First-principles data

r2SCAN gives Li1 Se2 V1 in R3m a volume of 17.0 Å³ per atom.